compound, space group, experiment, method, remark, result
O2 Sn1, "C2/m, monoclinic", O2 Sn1 (P42/mnm): thermal conductivity = 30.4 W/(m K) (328 K), r²SCAN, -, lowest optical phonon at the zone centre (negative if imaginary) 111.5 cm⁻¹; mean lattice thermal conductivity at 300 K 29.33 W/(m K); mean lattice thermal conductivity at 300 K with a single isotope of each element 30.53 W/(m K)
pyrophanite (TiMnO3), R-3, -, r²SCAN, not the ground state, lowest optical phonon at the zone centre (negative if imaginary) 162.3 cm⁻¹